First-principles data

| Compound | System | Theory | Remark | Log10 of the net rate per site in s⁻¹, ignoring competing reactions (150 °C) | Log10 of the net rate per site in s⁻¹, ignoring competing reactions (250 °C) | Log10 of the net rate per site in s⁻¹, ignoring competing reactions (350 °C) |
|---|---|---|---|---|---|---|
| amorphous HfO2 with 6.7 OH/nm² | reaction O-H* + LaCp3 → O-La(C5H5)2* + CpH (LaCp3 = tris(cyclopentadienyl)lanthanum) at a full inhibitor layer of aniline (bound by aniline + OH* → C6H6N* + H2O; 4.2 per nm²), 1.19 nm² supercell, gas pressure 10 Pa | transition-state theory on r²SCAN+rVV10 | not checked against measurements; a surface atom is drawn up, over an unknown barrier; an unconfirmed saddle; one patch of a glass that a learned potential made; with estimated vibrations | -25.4 | -20.9 | -17.9 |